Simulation summary

AuOSeY in P4/nmm, No. 129
functional: r2SCAN
EFG tensor eigenvalue Vzz for Au: 4.42 ×10²¹ V/m²
EFG asymmetry parameter η at the Au site: 0.00
magnitude of e²qQ/h at the Au site: 58.4 MHz
Au NQR frequency ν_NQR (highest line): 29.2 MHz

AuCs2Se4Ta in Fddd, No. 70
functional: r²SCAN+rVV10
magnitude of e²qQ/h at the Au site: 181 MHz
Au NQR frequency ν_NQR (highest line): 90.9 MHz